With SevenNet-l3i5 (machine-learned potential), we obtain for barium titanium sulfide [P3m1] a wavenumber of the lowest-lying optical phonon at the Brillouin zone centre (negative if imaginary) of 78.49 cm⁻¹.